LiZrIrSn (space group F-43m) / DFT-r2SCAN / shear modulus of elasticity: 78.7 GPa / modulus of elasticity in tension: 201 GPa / Poisson ratio (ν): 0.28 / ρ: 10.1 g/cm³ / B: 150 GPa / universal anisotropy: 0.57
Mg2(PO4)Cl (space group Pna21) / DFT-r2SCAN / elastic modulus c44: 45.6 GPa / elastic modulus c55: 38.2 GPa / elastic modulus c66: 25.8 GPa